Computed values

| crystal | symmetry | system | theory | result |
|---|---|---|---|---|
| Mg₅SnV₁₂O₃₆ | C2/m | NM calculation | DFT-r2SCAN | volume 11.3 Å³ per atom |
| Y8ON7 | Fm-3m | - | DFT-r2SCAN | volume 14.5 Å³ per atom |
| Ta₄₈MnSi₁₅ | P1 | - | DFT-r2SCAN | bulk modulus 219 GPa |
| Y2RuIr | P4/mmm | - | DFT-r2SCAN | magnetic moment 0.00 μB per atom |
| LiMoP | Pmmn | - | DFT-r2SCAN | density 4.71 g/cm³; cohesive energy 4.12 eV/atom; states at Fermi level 0.22 per eV per atom |
| Ho3Cu3AlSi2 | Pnma | (101) surface | DFT-r2SCAN | work function 3.17 eV |
| Sr₂Ni₃ | R3̄m | - | DFT-r2SCAN | volume 25.1 Å³ per atom |
| Ta₂₁O₂₅ | Cmmm | - | DFT-r2SCAN | formation energy -2.28 eV per atom |